compound	space group	method	result	experiment
trigonal Sn3N4	P31c	PBEsol	B0 118 GPa	Sn3N4 (γ, spinel, Fd-3m): bulk modulus 149 GPa (equation of state)
orthorhombic InSbSe3	Immm	PBE	electronic density of states near the Fermi level (within about 0.2 eV) 0.358 states/eV per atom	-